Simulation summary

r²SCAN+rVV10//rev-vdW-DF2 gives SiH2 adsorbed on the silicon-terminated (021) face of the C49 polymorph of TiSi2 (a axis shortest, b axis longest) (remark: the same calculation in rev-vdW-DF2 missed its lab check) a formation energy relative to SiH4(g) and H2(g) of -0.70 eV.
r²SCAN+rVV10//rev-vdW-DF2 predicts that NH on Rh(111) with 4.0 preadsorbed C atoms per nm² (1.01 nm² cell) (remark: the same calculation in rev-vdW-DF2 missed its lab check on clean surfaces; the layer rearranges into a higher form than its reference, and a lower one may exist; the slab's lower magnetic state isn't used) has a formation energy relative to NH3(g) and H2(g) of 0.08 eV and a change in adsorption energy relative to the clean surface (positive = weaker binding) of 0.36 eV.